Calculated properties

Sc₂InLaO₆ [R3]; PW91 (remark: doubtful); harmonic average of the effective mass of holes over crystal directions: 2.959 m0
pyrochlore La2Ti2O7 [Fd-3m], +3% biaxial strain in the (001) plane; PBE; harmonic average of the effective mass of holes over crystal directions: 0.660 m0; total energy per atom referenced to zero strain: 20.27 meV per atom; mean in-plane normal stress in the tension-positive convention: 8.216 GPa
ScGaO₃ [R3c], with the lattice vectors of GaAlO₃; mBJ (remark: doubtful); harmonic average of the effective mass of holes over crystal directions: 2.453 m0
ScAl₂N₃ [P3m1], under uniaxial strain of +3% in the [11̄00] direction; PBEsol; harmonic average of the effective mass of holes over crystal directions: 2.543 m0; total energy per atom referenced to zero strain: 7.048 meV per atom; longitudinal stress in uniaxial tension (+) or compression (−): 6.498 GPa
cubic perovskite strontium stannate; GLLB-SC (remark: doubtful); harmonic average of the effective mass of holes over crystal directions: 1.388 m0
LiSbTi₂S₆ [R3]; r²SCAN (remark: doubtful); harmonic average of the effective mass of holes over crystal directions: 1.201 m0
Zn₂MgO₃ [Cc], -4.5% axial strain along [001] at fixed cross-section; PBEsol; harmonic average of the effective mass of holes over crystal directions: 0.782 m0; total energy per atom referenced to zero strain: 15.15 meV per atom; longitudinal stress in uniaxial tension (+) or compression (−): -8.821 GPa
magnesium hafnate [I4/mcm]; PBE (remark: doubtful); harmonic average of the effective mass of holes over crystal directions: 0.904 m0
Mg3ZnGe2Si2N8 [P1]; PBEsol; harmonic average of the effective mass of holes over crystal directions: 1.509 m0
ZrHfSr₂O₆ [Fm3̄m]; r²SCAN; harmonic average of the effective mass of holes over crystal directions: 1.298 m0
Al₂LuScO₆ [R3], with the lattice vectors of ScGaAl₂O₆; PBE (remark: doubtful); harmonic average of the effective mass of holes over crystal directions: 1.918 m0
beta-AlGaO₃, under uniaxial strain of -1.5% in the [010] direction; PBE; harmonic average of the effective mass of holes over crystal directions: 3.972 m0; total energy per atom referenced to zero strain: 2.234 meV per atom; longitudinal stress in uniaxial tension (+) or compression (−): -4.465 GPa
24R-silicon carbide [R3m], (0001)-plane biaxial strain: +0.5%; PBEsol; harmonic average of the effective mass of holes over crystal directions: 0.615 m0; total energy per atom referenced to zero strain: 0.926 meV per atom; mean in-plane normal stress in the tension-positive convention: 2.915 GPa [measured: unstrained SiC (α, hexagonal, P63mc): hole mass 1 m_e]
Al₂GaYN₄ [Pm]; PBEsol; harmonic average of the effective mass of holes over crystal directions: 2.268 m0
Be2YN2Cl [P-6m2], +1.6% biaxial strain in the (0001) plane; PBEsol (remark: doubtful); harmonic average of the effective mass of holes over crystal directions: 1.401 m0
ScYLa₂O₆ [Amm2], at a pressure of 15 GPa; PBEsol (remark: doubtful); harmonic average of the effective mass of holes over crystal directions: 1.175 m0
Zn₃SSe₂ [Cmc2₁]; PBE; harmonic average of the effective mass of holes over crystal directions: 0.332 m0
Mo₃WS₈ [Imm2], (010)-plane biaxial strain: +1%; PBE+D3(BJ); harmonic average of the effective mass of holes over crystal directions: 0.656 m0; total energy per atom referenced to zero strain: 2.820 meV per atom; mean in-plane normal stress in the tension-positive convention: 2.776 GPa
TiSnPb₂O₆ [P4/mmm]; PBE; harmonic average of the effective mass of holes over crystal directions: 0.454 m0
Sn₄Se₃S₅ [Cm]; LDA (remark: doubtful); harmonic average of the effective mass of holes over crystal directions: 0.583 m0
Al₄P₂AsSb [Pmm2]; LDA; harmonic average of the effective mass of holes over crystal directions: 0.359 m0; Hill shear modulus: 42.59 GPa; VRH-averaged elastic modulus E: 107.5 GPa; Poisson's ratio (Hill): 0.262; Vickers hardness HV from an empirical formula: 6.431 GPa
Pb2ZrTiO6 [P4/mmm], at 1.5 GPa; PBEsol (remark: doubtful: the differences between the cells may be largely numerical noise or rounding); harmonic average of the effective mass of holes over crystal directions: 0.427 m0
α-sodium trioxovanadate(V), (100)-plane biaxial strain: -0.5%; PBEsol (remark: doubtful); harmonic average of the effective mass of holes over crystal directions: 4.215 m0
Zn₄TeSe₃ [P4̄3m]; PBE; harmonic average of the effective mass of holes over crystal directions: 0.196 m0; Hill shear modulus: 25.81 GPa; VRH-averaged elastic modulus E: 66.62 GPa; elastic stiffness constant C11: 75.46 GPa; elastic stiffness constant C12: 41.78 GPa
SnSi3CGe3 [Cm], -2.25% biaxial strain in the (001) plane; GLLB-SC; harmonic average of the effective mass of holes over crystal directions: 0.188 m0
monoclinic silver antimony sulfide [C2/c]; r²SCAN; harmonic average of the effective mass of holes over crystal directions: 1.123 m0
Al3PAs2 [P3m1], on the lattice of Ga3PAs2; rSCAN; harmonic average of the effective mass of holes over crystal directions: 0.299 m0
VBi₂AsO₈ [I4̄], (110)-plane biaxial strain: -0.8%; PBEsol (remark: doubtful); harmonic average of the effective mass of holes over crystal directions: 1.226 m0
gallium(II) telluride, 2D sheet; r²SCAN; harmonic average of the effective mass of holes over crystal directions: 1.901 m0
zinc-blende gallium(III) phosphide; PBEsol; harmonic average of the effective mass of holes over crystal directions: 0.191 m0 [measured: hole mass 0.67 m_e (300 K)]
Al₂ScLaO₆ [P4/mmm]; PBE; harmonic average of the effective mass of holes over crystal directions: 0.770 m0
Sn₂GaInO₆ [R3]; PBE; harmonic average of the effective mass of holes over crystal directions: 1.950 m0